Calculated properties

[MACE-MPA-0 (machine-learned potential)] Mg2HgSeTe2 [Cm], in the unit cell of Cd2HgSeTe2: lowest ω_opt(Γ) (< 0 if imaginary) = 37.98 cm-1